At the PET-MAD-S 1.6 (machine-learned potential) level, cubic CaF$_{6}$Si in Fm$\bar{3}$m, No. 225 shows a modulus of rigidity (Hill average) of 28.07 GPa, a VRH-averaged elastic modulus E of 74.26 GPa, an elastic stiffness coefficient c$_{11}$ of 181.8 GPa, an elastic stiffness coefficient c$_{12}$ of 13.88 GPa, an elastic stiffness coefficient c$_{44}$ of 10.56 GPa and a ν$_{VRH}$ of 0.323.
According to DFT (PBEsol), RbPtO6Br in P312 has a modulus of rigidity (Hill average) of 27.51 GPa, a VRH-averaged elastic modulus E of 71.33 GPa, an elastic stiffness coefficient c$_{11}$ of 171.1 GPa, an elastic stiffness coefficient c$_{12}$ of 79.33 GPa and an elastic stiffness coefficient c$_{13}$ of 18.28 GPa.
According to SevenNet-0 (machine-learned potential), CrFeCoSi in F-43m has a lowest ω$_{opt}$(Γ) (< 0 if imaginary) of 137.1 cm⁻¹.
At the MS1 level, trigonal C$_{4}$Nb$_{2}$SiTi in P3m1, No. 156 shows a volume per atom of 13 Å^3/atom.
At the r2SCAN meta-GGA level, tetragonal HfIn$_{2}$Zn intermetallic in I$\bar{4}$m2, No. 119 shows an E$_{form}$ of -0.1 eV/atom.
At the r2SCAN meta-GGA level, cubic cesium lithium aluminum chloride (Cs$_{2}$LiAlCl$_{6}$) in Fm$\bar{3}$m, No. 225 (pressurized to 0.5 GPa) shows a volume per atom of 25 Å^3/atom.
At the mBEEF level, trigonal La$_{3}$In$_{2}$Ga intermetallic in P$\bar{3}$m1, No. 164 (ε_[11$\bar{2}$0] = -0.75%, uniaxial) shows a mean density of states in a window of roughly ±0.2 eV centred on E$_{F}$ of 0.570 states/eV per atom.
At the MACE-MPA-0 (machine-learned potential) level, tetragonal Br$_{4}$Cs$_{2}$I$_{2}$Te in I4/mmm, No. 139 shows an E$_{form}$ of -1.2 eV/atom.
According to PET-OMAD-S (machine-learned potential), TiRu2 in P-6m2 has a volume per atom of 14 Å^3/atom.
At the HSE06 hybrid DFT level, CGe2Si5 in I-42m shows a volume per atom of 18 Å^3/atom.
According to DFT-LDA, NaLiIn2Se4 in I-4 has a computed lowest direct bandgap of 1.362 eV.
According to DFT (PBEsol), rhombohedral zirconium indium arsenide (Zr$_{2}$InAs) in R3m, No. 160 (remark: without LO-TO splitting) has a highest-frequency Γ mode without LO–TO splitting of 280 cm⁻¹.